Simulation summary

Cu₂MgZnP₄O₁₄ (space group No. 5) by HSE06 (remark: doubtful: two programs disagree under PBEsol) -> highest spin moment of any atom 0.807 Bohr magnetons, energy relative to the composition-weighted average of CuZnP₂O₇ and CuMgP₂O₇ in their C2/c forms -1.175 meV per atom
Ba5Sb2O2 (space group C2/m) by DD-r2SCANH -> theoretical band gap Eg 1.8 eV
AuAg2In (space group I-4m2) by PBEsol -> bulk modulus B0 116 GPa
Mg₂Cd₄S₂TeSe₃ (space group No. 5) by r2SCAN -> mean nearest-neighbour (NN) distance of selenium for a coordination number of 6 2.819 Å, mean nearest-neighbour (NN) distance of tellurium for a coordination number of 6 2.934 Å
Na₃AgTe₄O₁₄ (space group No. 12) by SevenNet-0 (machine-learned potential) -> formation energy from the elements -1.2 eV/atom
Cs₂TaBr₂I₄ (space group No. 12) by PBEsol -> a-axis lattice constant 10.91 Å, lattice parameter b 11.30 Å, lattice constant c 7.851 Å, crystallographic density Dx 5.316 g/cm^3, mean nearest-neighbor separation 2.952 Å, cell angle beta (conventional cell) 134.0 degrees
AgLiCdSiSe₄ (space group No. 82) by HSE06 -> volume per atom 25 Å^3/atom
Ge₇Sb (space group No. 160) by LDA (remark: doubtful: the k-mesh, or the interpolation on it, may be too coarse) -> D(E) averaged from about 0.4 eV below to about 0.4 eV above EF 0.545 states/eV per atom
6R-TaSe₂, Zr replacing Ta (site 1 of 2), site fraction 1/8 by r2SCAN+rVV10 -> energy of substitution -1.7 eV
Ta₃TiC₂Sn₂ (space group No. 156), (112̄0)-oriented surface, 8.0 Å thick film by HSE06 -> E_vac − EF 4.0 eV
Sr₂Pt₄Zn₃In (space group No. 115), Ga replacing In, site fraction 1/4 by rMS-RPBEl -> D(E) averaged from about 0.4 eV below to about 0.4 eV above EF 0.349 states/eV per atom
Ag₄SbSe₄ (space group No. 12) by rMS-RPBEl (remark: doubtful) -> D(E) averaged from about 0.2 eV below to about 0.2 eV above EF 0.272 states/eV per atom
Zr₄GaPN₂ (space group No. 187), C replacing N, site fraction 1/8 by MACE-MPA-0 (machine-learned potential) -> energy of substitution 1.5 eV
ZnPSeS₂ (space group No. 12) by PET-OMAD-S+D3(BJ) (machine-learned potential) (remark: without LO-TO splitting) -> highest optical phonon frequency at Γ 560 1/cm
In₃Ga₅P₇As (space group No. 25), neutral In vacancy (site 1 of 3), 32-atom supercell by OFR2 (remark: doubtful: the moment doesn't fit the electron count, so bands are partly filled on this k-mesh) -> net spin magnetisation per cell 1.409 Bohr magnetons, highest spin moment of any atom 0.129 Bohr magnetons
ordered Cd₀.₂₅Hg₀.₇₅Te (space group No. 121) by PET-MAD-S 1.6 (machine-learned potential) -> bulk modulus B0 38 GPa
LaFeAl₂O₆ (space group No. 146) by LDA (remark: not the ground state) -> highest spin moment of any atom 4.099 Bohr magnetons
InAlNSb (space group No. 156), neutral N vacancy, 36-atom supercell by r2SCAN -> D(E) averaged from about 0.4 eV below to about 0.4 eV above EF 0.211 states/eV per atom
BaLaNiBiO₆ (space group No. 8), Mo replacing Bi, site fraction 1/4 by PBEsol+U (remark: doubtful: the moment doesn't fit the electron count, so bands are partly filled on this k-mesh) -> theoretical electronic gap between occupied and empty levels 0.000 eV
Pb₃Hg₃SeTe₂S₃ (space group No. 8) by PET-OMAD-S (machine-learned potential) -> isotropic shear modulus μ (Hill approximation) 6.08 GPa, isotropic Young's modulus in the Voigt–Reuss–Hill (VRH) scheme 16.86 GPa, highest Gamma-point phonon wavenumber of the calculated cell 258.1 1/cm, energy relative to the composition-weighted average of Pb₃Hg₃SeTe₅ and Pb₃Hg₃SeS₅ in their Cm forms 34.06 meV per atom, Poisson's ratio (Hill) 0.387, isotropic aggregate VP 2.067 km/s
NaLi₂Lu₃Rh₃Sb₃ (space group No. 44) by PBEsol -> bulk modulus B0 107 GPa
GaAl3P3Sb (space group R3m) by B3LYP -> theoretical widest gap in the density of states around EF 1.854 eV, theoretical electronic gap between occupied and empty levels 1.854 eV, isotropic shear modulus μ (Hill approximation) 47.59 GPa, isotropic Young's modulus in the Voigt–Reuss–Hill (VRH) scheme 116.8 GPa, stiffness matrix element C11 140.9 GPa, stiffness matrix element C12 39.65 GPa
KLiZnO₂ (space group No. 12), Cd replacing Zn, site fraction 1/6 by PBEsol+D3(BJ) -> theoretical widest gap in the density of states around EF 2.052 eV, theoretical electronic gap between occupied and empty levels 2.052 eV
Zr6Bi2As (space group P31m) by r2SCAN -> a-axis lattice constant 7.747 Å, lattice constant c 3.905 Å